| crystal | system | functional | remark | result |
|---|---|---|---|---|
| dried amorphous SiO2 substrate with exposed, strained silicon sites and 1.4 × 10¹⁴ free OH groups per cm² | surface O atom (bonded to 2 Si, and to Hf of the adsorbate; 1.0 Å below the adsorbate-free surface's top heavy atom; one of 2 alike) beside intact adsorbed HfF4, coverage 0.69 per nm² | HSE06 ΔSCF on r2SCAN+rVV10 geometries | its lab check passed, but had no case like this; one small patch, and a learned potential made the glass; the surface is metastable, as it has a lower form; partly dissociated, with a bond stretched by over 18%; at best metastable, as a reacted form is lower | O 1s binding energy (referenced to the vacuum level of the adsorbate-free surface, calibrated to one measured line) 537.89 eV; EB(O 1s) − EB(substrate O 1s) -0.27 eV |
| hydroxylated (001) face of monoclinic-phase HfO2 bearing 7.6 bridging OH groups per square nanometer | surface Hf atom (bonded to 6 O, and to O of the adsorbate; 1.1 Å below the adsorbate-free surface's top heavy atom) beside the adsorbed product of the step O-H* + MoO2Cl2 → O-MoO2Cl* + HCl, coverage 0.95 per nm² | r2SCAN+rVV10 | the product may have lower forms | Hf-O bond length (min) 2.00 Å; d_max(Hf–O) 2.29 Å; length of the Hf-O bond to the adsorbed species 2.28 Å |
| amorphous HfO2 film on amorphous In3GaZn2O8 | O atom (bonded to 1 H at 0.99 Å, 1 Ga at 2.08 Å, 1 In at 2.27 Å and 1 Hf at 2.33 Å; bonded to the added H; 2.0 Å into the amorphous In3GaZn2O8 from the interface) at N on O's site with added H (charge +3; spin moment 1 μB; 1.8 Å into the amorphous In3GaZn2O8 from the interface) in a stack | PBEsol ΔSCF on HSE06 geometries | atoms' shifts narrowly missed their lab check; one small model of the interface; the mean of any spin-split line; includes a wider rearrangement of the stack; atoms move off their sites; a lower structure may be missing | defect-induced shift in the O 1s binding energy of the same atom 2.03 eV |
| (CH3)3CNH2* dissociation to (CH3)3CNH* + H* over the hexagonal MoSi2(10-11) surface with Si termination | - | r2SCAN+rVV10//rev-vdW-DF2 | the same calculation in rev-vdW-DF2 missed its lab check | activation energy from the adsorbed reactant 0.77 eV; saddle-point energy with respect to the gaseous reactant -0.60 eV |